Simulation summary

formula & space group & system & method & remark & surface energy [J/m^2] \\
\hline
Ru$_6$WTi$_5$ (001) surface & Immm & film 19.4 angstroms in thickness & GAM & doubtful: it includes the strain energy of another functional's geometry & 2.84 \\